| crystal | symmetry | system | functional | result | experiment |
|---|---|---|---|---|---|
| orthorhombic Zn3Si2O7 | C2221, no. 20 | temperature: 300 | Boltzmann equation in the hybrid HSE06 | mean lattice thermal conductivity at 300 K by the Boltzmann equation in HSE06 12.04 W/(m K); lattice thermal conductivity in its worst direction at 300 K by the Boltzmann equation in HSE06 10.60 W/(m K); ratio of the best direction's lattice thermal conductivity to the worst's at 300 K by the Boltzmann equation in HSE06 1.27; mean width of the phonons, as a share of their frequency, at 300 K by the Boltzmann equation in HSE06 1.34 %; share of the lattice thermal conductivity that is tunnelling between modes at 300 K by the Boltzmann equation in HSE06 2.14 % | - |
| monoclinic MoPbO4 | P21/c, no. 14 | temperature: 300 | Boltzmann equation in PET-MAD, on a structure that the potential relaxed and DFT didn't | share of the lattice thermal conductivity that is tunnelling between modes at 300 K by the Boltzmann equation in a learned potential 29.97 %; share of the heat-carrying phonons' scattering that is by four-phonon collisions at 300 K by the Boltzmann equation in a learned potential 12.4 %; free path beyond which half of the heat is carried at 300 K by the Boltzmann equation in a learned potential 5.4 nm; lattice thermal conductivity along a at 300 K by the Boltzmann equation in a learned potential 0.59 W/(m K); lattice thermal conductivity along b at 300 K by the Boltzmann equation in a learned potential 1.29 W/(m K); lattice thermal conductivity along c at 300 K by the Boltzmann equation in a learned potential 1.08 W/(m K) | MoPbO4 (I41/a): thermal conductivity 1.5 W/(m K) (same along a and c), thermal conductivity 1.5 W/(m K) (along c) |
| AgAuGaAlTe4 | I-4 | temperature: 600, bands: hse06, carriers: holes, doping: 19 | AMSET without the carriers' screening of phonons (r2SCAN's bands fitted to HSE06's, with spin-orbit coupling) | mobility of holes at 600 K by AMSET 46 cm²/(V s); mobility of holes at 600 K by AMSET along the second-best axis 40 cm²/(V s); share of polar phonons in the pure crystal's scattering of holes at 600 K 95 %; rate at which polar phonons scatter holes in the pure crystal at 600 K 78.0 per ps; mobility with 10¹⁹ holes per cm³ at 600 K by AMSET 37 cm²/(V s); conductivity with 10¹⁹ holes per cm³ at 600 K by AMSET 59 S/cm | - |
| cubic KB6 | Pm-3m, no. 221 | - | r2SCAN | density 2.31 g/cm³; energy above competing phases -8 meV/atom; cohesive energy 5.51 eV/atom; states at Fermi level 0.17 per eV per atom | density 2.28 g/cm³ (cubic) |